Computed values

We ran r²SCAN+rVV10 on Sc₄SeS₃Te₂ (Cm) and found that its mean atomic volume is 24 Å^3/atom.